First-principles data

## Bi3OsO7 (space group P21, #4), 189Os Mössbauer spectrum
r2SCAN meta-GGA results
Os quadrupole coupling constant: -4.58 mm/s
Vzz at the Os nucleus: -6.44 ×10²¹ V/m²
asymmetry parameter η of the Os EFG tensor: 0.25

## YCu7O12 (space group Im-3), at 300 K
r2SCAN meta-GGA results
median mean free path of heat-carrying phonons: 79 nm
median vg of heat-carrying phonons: 3.8 km/s
median lifetime of heat-carrying phonons: 21 ps